According to PBE, the (010) face of NbWMo2 (Cmm2) (6.8 Å film) has a work function of 4.69 eV.
At the vdW-DF level, an isolated sheet of ordered Hf0.5Zr0.5S2 (P21/m) (1 layer) shows a hole mass (harmonic mean over directions) of 0.262 m_e.